DFT results

Task: estimate the RPBE//rev-vdW-DF2 result for the reaction Cu(hfac)2* → Cu(hfac)* + hfac* on Cu(111) (hfac: hexafluoroacetylacetonate) (remark: this method puts whole depositions too far uphill).
Answer: reaction energy (each species adsorbed separately) -0.17 eV

Q: What does r2SCAN+rVV10//rev-vdW-DF2 give for the elementary step C$_{2}$H$_{2}$* → CHC* + H* at the Al/Ir-terminated (110) surface of IrAl (remark: not checked against measurements)?
A: The reaction energy (each species adsorbed separately) is 0.47 eV.

Task: estimate the RPBE//rev-vdW-DF2 result for C$_{6}$H$_{6}$(ad) → cyclo-CCHCHCHCHCH(ad) + H(ad) on nickel (111) (remark: not checked against measurements).
Answer: reaction energy (each species adsorbed separately) 0.82 eV

Task: estimate the r2SCAN+rVV10 result for the reaction Si-O + HF → Si-F + H-O of one molecule with one Si-O bond in H-free a-SiO_xC_y with 9 at.% C (cell composition Si$_{42}$C$_{10}$O$_{64}$) (representative scissile bond of 1.63 Å, attacked Si center 4-fold coordinated by O, departing O 2-fold by Si with a bond angle of 134°) (remark: this method missed its lab check on reaction energies; the glass is a bond-switching model; the attacked bond doesn't fully break).
Answer: reaction energy (from the free gas and the empty glass, negative if favourable) 0.13 eV

Task: estimate the optB88-vdW//rev-vdW-DF2 result for the dissociation step *Mo(CH$_{2}$CHCHCH$_{2}$)(CH$_{2}$CHCHCH) → *Mo(CH$_{2}$CHCHCH$_{2}$) + *CH$_{2}$CHCHCH on the (110) facet of Mo (remark: this method puts whole depositions too far uphill).
Answer: reaction energy (each species adsorbed separately) -0.11 eV

Task: estimate the optB88-vdW//r2SCAN+rVV10 result for the reaction MoCl5 → MoCl5* (in which the surface's Si-Si bond parts) on Si(100)-(2×1):H with one H per dimer atom (1.18 nm² periodic slab model) (remark: not checked against measurements; other bonds change too).
Answer: reaction energy (from the separated reactants to the adsorbed products) -0.29 eV

Q: What does optB88-vdW//rev-vdW-DF2 give for the reaction ring-C6* → chain-C6* on Al/Rh-terminated RhAl(110) (chain-C6: a chain of bare carbon atoms, ring-C6: a ring of bare carbon atoms) (remark: not checked against measurements)?
A: The reaction energy (each species adsorbed separately) is -1.47 eV.

Q: What does rev-vdW-DF2 on r2SCAN+rVV10 geometries give for the reaction Si-C + HF → Si-F + H-C of one molecule with one Si-C bond in amorphous SiBCN with 8% H (modelled as Si28B24N54C8H10) (at one 1.96 Å bond picked as typical, with the attacked Si bonded to 3 N and 1 C, and the leaving C to 1 B and 3 Si at angles of 80°, 108° and 134° to the bond) (remark: the same calculation in r2SCAN+rVV10 missed its lab check on reaction energies; the glass is a bond-switching model; other bonds change too; this glass's gap and easiest reactions may be those of defects; the molecule splits at another bond first)?
A: The reaction energy (from the free gas and the empty glass, negative if favourable) is -0.50 eV.

Q: What does rev-vdW-DF2//r2SCAN+rVV10 give for the reaction O-[C5H13O2Si]* + MoF6 → O-MoF5* + [C5H13O2Si]F at a full inhibitor layer of trimethoxy(propyl)silane (bound by Si(nPr)(OMe)3 + H* → SiC5H13O2* + CH4O; 2.8 per nm²) on amorphous SiO$_{2}$ with 4.1 OH/nm² (1.45 nm² periodic slab model) (remark: not checked against measurements; one patch of a glass that a learned potential made; the slab has a lower form)?
A: The reaction energy (from the separated reactants to the adsorbed products) is 0.11 eV and the reaction energy (from the separated reactants to the separated products) is 0.20 eV.

Task: estimate the rev-vdW-DF2 result for the reaction CH2OH* → CH2* + OH* on Al/Co-terminated CoAl(110) (remark: not checked against measurements).
Answer: reaction energy (each species adsorbed separately) -0.90 eV

Q: What does rev-vdW-DF2 give for the elementary step CH$_{3}$C(CH)CH$_{2}$* → CH$_{3}$C(CH)CH* + H* at the Al/Sc-terminated (111) surface of Al$_{3}$Sc (remark: not checked against measurements)?
A: The reaction energy (each species adsorbed separately) is -0.43 eV.

Q: What does r2SCAN+rVV10//rev-vdW-DF2 give for the reaction Cu(P(CH3)3)(acac)* → Cu(P(CH3)3)* + acac* on Al-terminated θ-CuAl2(001) (acac: acetylacetonate) (remark: this method puts whole depositions too far uphill; a bond is so stretched that an adsorbate may be little more than its pieces; the surface itself rearranges)?
A: The reaction energy (each species adsorbed separately) is -0.76 eV.

Task: estimate the rev-vdW-DF2//r2SCAN+rVV10 result for the reaction N-H* + Ru(cymene)(chd) → N-Ru(cymene)(chd·H)* (Ru(cymene)(chd) = (1,3-cyclohexadiene)(p-cymene)ruthenium) at a full inhibitor layer of acetylacetone (enol) (bound by Hacac + NH2* → C5H7O2* + NH3; 3.4 per nm²), less one molecule per cell, on amorphous Si3N4 with 4.3 NH2 and 4.3 NH per nm² (1.16 nm² cell) (remark: not checked against measurements; a spectator ligand has slipped on or left its metal; its edge-sharing tetrahedra may be unusually reactive; one patch of a glass that a learned potential made; other bonds change too; the slab has a lower form).
Answer: reaction energy (from the separated reactants to the adsorbed products) 0.95 eV

Task: estimate the rev-vdW-DF2 result for the reaction Ru(C6H6)(chd)* → Ru(cyclo[CCHCHCHCHCH])(chd)* + H* on Ru(0001) precovered with 3.8 CO per nm² (1.59 nm² cell, chd: 1,3-cyclohexadiene) (remark: this method puts whole depositions too far uphill).
Answer: reaction energy (each species adsorbed separately) -2.31 eV

Task: estimate the r2SCAN+rVV10 result for the reaction Si-H* + aniline → Si-NHPh* + H2 on Si$_{0.5}$Ge$_{0.5}$(100)-2×1 surface with one hydrogen atom bonded to each end of every dimer (1.22 nm² periodic slab model) (remark: not checked against measurements; one random arrangement of the alloy).
Answer: reaction energy (from the separated reactants to the adsorbed products) -0.48 eV, reaction energy (from the separated reactants to the separated products) -0.42 eV and desorption energy of the gaseous product 0.06 eV

Q: What does optB88-vdW//r2SCAN+rVV10 give for the reaction Mo(CO)6 → Mo(CO)6* (between the inhibitors) at a full inhibitor layer of ethanol (bound by EtOH → C2H5O* + ½ H2; 6.7 per nm²) on bare W(110) surface (1.48 nm² periodic slab model) (remark: not checked against measurements; the inhibitors move aside, over an unknown barrier)?
A: The reaction energy (from the separated reactants to the adsorbed products) is -0.81 eV.